According to GGA-PBEsol, a (010) film of WIrRh (about 9 Å thick (on the ordered crystal's own axes)) has an electronic DOS in a window of about ±0.2 eV centered on the Fermi energy of 1.125 states/eV per atom. According to GAM, Re on the Bi site (Re_Bi) in tetragonal MgBi₂O₆ (P4₂/mnm) (1 in 8) has a calculated ε(lowest unoccupied) − ε(highest occupied) of 0.000 eV. At the r²SCAN level, triclinic HgGa₂Te₂Se₂ (P1) shows a lattice parameter along the a axis of 5.980 Å, a b-axis lattice constant of 6.054 Å, a lattice parameter c of 7.021 Å, a volumetric mass density of 6.058 g cm⁻³, a mean nearest-neighbor separation of 2.531 Å and an average distance from Ga to its 4 nearest neighbors of 2.536 Å. At the HSE level, hexagonal Cu₆ZnGa (P-6m2) shows an electronic DOS in a window of about ±0.4 eV centered on the Fermi energy of 0.229 states/eV per atom. At the r²SCAN level, the (11-20) facet of rhombohedral AgInSeTe (R3m) (6.7 Å film) shows a surface formation energy of 0.22 J m-2. According to r2SCAN+rVV10, Li on the vanadium site (Li_V) in scheelite-type yttrium orthovanadate (1 in 8) has a substitutional energy of 10.55 eV. According to rVV10, a sheet of PtNb2S4Se2 (C2/m) (2 layers) has an electronic DOS in a window of about ±0.2 eV centered on the Fermi energy of 0.189 states/eV per atom. According to GGA-PBEsol, monoclinic Zr₅TiPt₄Ni₂ (Pm) has a volumetric mass density of 11.14 g cm⁻³, a mean nearest-neighbor separation of 2.672 Å, a lattice parameter along the a axis of 5.296 Å, a b-axis lattice constant of 4.223 Å, a lattice parameter c of 9.420 Å and a conventional-cell β of 97.41 deg. According to HSE, a neutral Ru vacancy (next to 8 Ru, 2 Ta and 2 Ti) in TiTaRu6 (P4/mmm) (32-atom cell) has an electronic DOS in a window of about ±0.4 eV centered on the Fermi energy of 0.804 states/eV per atom. According to HSE, the (100) facet of tetragonal ScGeTe (P4/nmm) (5.7 Å film) (remark: doubtful: it includes the strain energy of another functional's geometry) has a surface formation energy of 1.05 J m-2. At the r2SCAN+rVV10 level, monoclinic Pt₂NiCu₃ (C2/m) shows an electronic DOS in a window of about ±0.2 eV centered on the Fermi energy of 0.549 states/eV per atom. According to AM05, Ag substituting for Hg in Cu2HgSnS2Te2 (Fmm2) (1 in 4) (remark: doubtful: it includes the strain energy of another functional's geometry) has a substitutional energy of 0.27 eV.